Computed values

Compound & Space group & Functional & Remark & top zone-centre optical mode [cm^-1] \\
\hline
V8Pt & I4/mmm & PET-OMat-S (machine-learned potential) & without LO-TO splitting & 320 \\
Ta5W4Al & P4/mmm & EAM (force field) & without LO-TO splitting & 251 \\
ScSb5Se3Te6 & Cm & MACE-MPA-0+D3(BJ) (machine-learned potential) & without LO-TO splitting & 206 \\
Rh3Ni2CuAl6 & C2/m & PBEsol & without LO-TO splitting & 370 \\